With r2SCAN ΔSCF on r2SCAN+rVV10 geometries, we obtain for a C atom (in C4H12NSi; bonded to 2 H, N and C; one of 2 alike) of the adsorbed product of the step N-H* + SiH2(NEt2)2 → N-SiH2(NEt2)* + HNEt2 on TiN(111), with a full layer of NH in the places of the next N (coverage 1.08 per nm²) (remark: not checked against measurements; an idealized termination; the product may have lower forms) an initial-state part of the C 1s shift (relative to C bonded to 2 H, N and C in gaseous SiH2(NEt2)2, after adding the adsorbate-free surface's work function) of -0.33 eV.
Calculations on a C atom (in C16H41HfN4, which has no bond to the surface; bonded to 2 H, N and C; C-N 1.50 Å, C-C 1.52 Å; one of 3 alike) of reacted Hf(NEt2)4 (turned into C16H41HfN4 (with H from the slab, with no bond to the surface)) on Ru(0001), with a full layer of H in fcc hollows (coverage 0.63 per nm²) with r2SCAN ΔSCF on r2SCAN+rVV10 geometries (remark: not checked against measurements; other products may be lower) yield an initial-state part of the C 1s shift (relative to C bonded to 2 H, N and C in gaseous Hf(NEt2)4, a mean over 8 such atoms, after adding the adsorbate-free surface's work function) of 2.52 eV.
Calculations on a C atom (in C8H13Pt; bonded to 3 C) of reacted Pt(MeCp)Me3 (split into C8H13Pt (on Ge and Si) and CH3 (on Si)) on clean p(2×2)-reconstructed Si0.5Ge0.5(100) surface with asymmetric dimers (areal coverage of 0.82 per square nanometer) with r2SCAN ΔSCF on r2SCAN+rVV10 geometries (remark: not checked against measurements; one random arrangement of the alloy; other products may be lower) yield an initial-state part of the C 1s shift (relative to C bonded to 3 C and Pt in gaseous Pt(MeCp)Me3) of 1.12 eV.